First-principles data

According to MS-B86bl, Zn$_2$CdSe$_2$S (#9) (remark: doubtful: it includes the strain energy of another functional's geometry) has a mixing energy relative to CdZn$_2$Se$_3$ and CdZn$_2$S$_3$ in the Cc structure of 1.100 meV atom⁻¹. According to DFT (LDA), Zn$_2$CdSeS$_2$ (#9) (remark: doubtful: it includes the strain energy of another functional's geometry) has a mixing energy relative to CdZn$_2$Se$_3$ and CdZn$_2$S$_3$ in the Cc structure of 4.684 meV atom⁻¹. According to DFT (LDA), Zn$_4$Cd$_2$SeS$_5$ (#1) (remark: doubtful: it includes the strain energy of another functional's geometry) has a mixing energy relative to CdZn$_2$Se$_3$ and CdZn$_2$S$_3$ in the Cc structure of 3.628 meV atom⁻¹.